ScPt7P2 (I4/mmm) / r2SCAN / permittivity at 633 nm (ε1) 6.5 / permittivity at 633 nm (ε2) 27
Cu6 Sr1 Zn6 (Immm) / r2SCAN / permittivity at 633 nm (ε1) -18 / permittivity at 633 nm (ε2) 10
B2 Co1 Ru1 Y1 (I-4m2) / r2SCAN / permittivity at 633 nm (ε1) 2.6 / permittivity at 633 nm (ε2) 14
Cu2 Ge4 Ir2 La3 (Immm) / r2SCAN / permittivity at 633 nm (ε1) 5.8 / permittivity at 633 nm (ε2) 16
Cu2 Ga1 Sr1 (Pmmn) / r2SCAN / permittivity at 633 nm (ε1) -10 / permittivity at 633 nm (ε2) 12
As2 La4 P1 Te1 (P2/m) / r2SCAN+rVV10 / permittivity at 633 nm (ε1) 9.3 / permittivity at 633 nm (ε2) 6.2
W3Al8 (C2/m) / r2SCAN / permittivity at 633 nm (ε1) 24 / permittivity at 633 nm (ε2) 16
Li2 N2 Pu1 (P-3m1) / r2SCAN / permittivity at 633 nm (ε1) 4.7 / permittivity at 633 nm (ε2) 4.2
Ta3WCr8 (P3m1) / r2SCAN / permittivity at 633 nm (ε1) 12 / permittivity at 633 nm (ε2) 37
Ag1 Au2 (Cmcm) / r2SCAN / permittivity at 633 nm (ε1) -14 / permittivity at 633 nm (ε2) 2.2
Cu1 La2 Rh4 Sb3 (P-4m2) / r2SCAN / permittivity at 633 nm (ε1) 1.4 / permittivity at 633 nm (ε2) 16
La3 Mg1 N1 (Pmmm) / r2SCAN+rVV10 / permittivity at 633 nm (ε1) -7.1 / permittivity at 633 nm (ε2) 13
Nb1 Pb1 S2 (P63/mmc) / r2SCAN / permittivity at 633 nm (ε1) 5.4 / permittivity at 633 nm (ε2) 10
YPtCu (P-6m2) / r2SCAN / permittivity at 633 nm (ε1) 3.3 / permittivity at 633 nm (ε2) 19
Au6 Ba2 Si1 Zn1 (Fm-3m) / r2SCAN / permittivity at 633 nm (ε1) -1.8 / permittivity at 633 nm (ε2) 5.4
Ba1 In2 Mg6 (P4/mmm) / r2SCAN / permittivity at 633 nm (ε1) -16 / permittivity at 633 nm (ε2) 20